Calculated properties

| formula | case | functional | remark | (+1/-1) charge transition level above the VBM of Si0.75Ge0.25 [eV] |
|---|---|---|---|---|
| O vacancy with added OH near the interface of SiO2 on Si0.75Ge0.25(001) strained to Si | at a depth of 0.3 Å in the Si0.75Ge0.25 from interface 1 | r²SCAN | one site in one model; one charge is only metastable; a lower structure may be missing; the same calculation in HSE06 missed its lab check | 0.81 |